crystal  symmetry  system  method  remark  EC − ED of interstitial hydrogen (DD-RSH-CAM) [eV]  deepest defect level from the nearest band edge (DD-RSH-CAM) [eV]
Li2PRbTe4  I-42m, No. 121  point defect H_i  a hydrogen-like model (on r2SCAN+rVV10's band mass)  a hydrogen-like estimate  0.09  0.09